{"formula": "a free-standing (001) film of 6 cation layers cut from antipolar orthorhombic (Pbca) ZrO2", "case": "indexed on a 10.1 × 5.3 × 5.1 Å cell, with 5 H2O taken up on each face per 53 Å² cell", "xc": "r²SCAN on r²SCAN+rVV10 geometries", "remark": "not checked against measurements", "ΔE vs. bulk m-phase (P21/c) and free H₂O at 0 K [meV per cation]": -67.7, "bulk energy of the parent phase with respect to monoclinic P21/c bulk [meV per cation]": 39.8}
{"formula": "freestanding HfO₂ membrane with (1̄11) faces and 5 cation layers, derived from the monoclinic P21/c polymorph", "case": "with 1 H2O taken up on each face per 44 Å² cell", "xc": "PBEsol on r²SCAN+rVV10 geometries", "remark": "not checked against measurements", "ΔE vs. bulk m-phase (P21/c) and free H₂O at 0 K [meV per cation]": 175.1}
{"formula": "free-standing (110) slab of polar orthorhombic (Pca21) Hf₀.₅Zr₀.₅O₂ with 8 cation layers", "case": "polar axis c, Hf and Zr in alternate planes, with 2 H2O taken up on each face per 37 Å² cell", "xc": "PBEsol on r²SCAN+rVV10 geometries", "remark": "not checked against measurements", "ΔE vs. bulk m-phase (P21/c) and free H₂O at 0 K [meV per cation]": 77.2, "bulk energy of the parent phase with respect to monoclinic P21/c bulk [meV per cation]": 55.8}